{"compound": "amorphous Ga2O3", "method": "HSE06", "remark": "a learned potential made the glass; not checked against measurements", "mean electron effective mass, me* [m_e]": 0.298}
{"compound": "gas-phase dissociative electron attachment e⁻ + PCl2(OSiMe3) → PCl(OSiMe3)⁻ + Cl", "method": "PBE0-D3(BJ)//ωB97X-D3(BJ)", "remark": "not checked against measurements", "thermochemical reaction threshold ΔE(0 K) [eV]": 2.62}
{"compound": "amorphous SiO₂ with a methylated surface, used as a model of SiOCH, having 2.8 Si-CH₃ and 1.4 OH per square nanometer", "system": "reaction O-H* + Ru(EtCp)2 → O-Ru(EtCp)* + EtCpH (Ru(EtCp)2 = bis(ethylcyclopentadienyl)ruthenium) at a full inhibitor layer of benzoic acid (bound by PhCOOH + OH* → C7H5O2* + H2O; 0.7 per nm²), 1.45 nm² cell, gas at 10 Pa", "method": "transition-state theory on optB88-vdW//r²SCAN+rVV10", "remark": "not checked against measurements; one patch of a glass that a learned potential made; the separated products may be too high; the slab may have a lower form; with estimated vibrations", "−kB d ln k_des/d(1/T) of the gaseous product at 250 °C [eV]": 1.37, "log10 of the desorption rate constant of the gaseous product in s⁻¹ at 250 °C": 6.0}
{"compound": "low-density amorphous InGaZnO₄ (5.24 g/cm³)", "system": "In atom (bonded to 5 O; 3.73 Å from the defect) at an O vacancy (charge +2; the missing O was bonded to 1 In, 1 Ga and 1 Zn; nearest metals Ga at 2.1 Å, In at 2.4 Å, Zn at 2.4 Å, Zn at 2.8 Å and In at 3.2 Å)", "method": "LAK on r²SCAN geometries", "remark": "such values missed their lab check, which had only other elements; a learned potential made the glass; the sign means little, as η is near 1", "C_Q(¹¹⁵In) [MHz]": 253}
{"compound": "a free-standing (101) film of 5 cation layers cut from tetragonal (P42/nmc) Hf0.5Zr0.5O2", "system": "indexed on a 3.6 × 3.6 × 5.2 Å cell, Hf and Zr in alternate planes, with 3 NH3 taken up on each face per 45 Å² cell", "method": "PBEsol on r²SCAN+rVV10 geometries", "remark": "not checked against measurements", "parent-crystal ΔE vs. bulk monoclinic (P21/c) [meV per cation]": 106.6}
{"compound": "orthorhombic Ni₂Si(1 0 2) slab", "space_group": "Pnma", "system": "outer planes as cut: Ni2/Ni2/Ni/Ni at depths of 0.0/0.3/0.8/1.2 Å, axes: 5.0 × 3.7 × 7.0 Å", "method": "optB88-vdW//rev-vdW-DF2", "remark": "not checked against measurements", "surface energy γ (at mid-range chemical potentials) [J/m²]": 2.36}
{"compound": "amorphous multicomponent oxide with In, Ga and Zn cations in a mole ratio of 4:2:3", "system": "Zn atom (bonded to 4 O at 1.96 to 2.08 Å), defect-free, quenched sample 5", "method": "r²SCAN with semicore states", "remark": "such values missed their lab check; a learned potential made the glass", "zinc-67 quadrupolar coupling C_Q [MHz]": -20.4}
{"compound": "thermal ALD of CuAl2 on Al-terminated θ-CuAl2(001) from Cu(hfac)2, then Al(CH3)3, then H2", "system": "doses: 10 Pa for 2 s then 100 Pa for 10 s then 100 Pa for 10 s, with 5 s purges, hfac: hexafluoroacetylacetonate", "method": "a mean-field microkinetic model on r²SCAN+rVV10//rev-vdW-DF2 (worse than guessing on published processes)", "remark": "this model missed its lab check; the precursor already loosens a ligand as it lands; the model has no sink for the precursor's carbon, so any that stays limits growth; saturation is unsure, as dense layers rebuild the surface; no growth of CuAl2, with solid Al2O3 favoured; that may be false, as this functional puts deposition too far uphill", "net Al loading per cycle at T = 100 °C [atoms/nm²]": 0.00, "net Cu loading per cycle at T = 100 °C [atoms/nm²]": 0.00}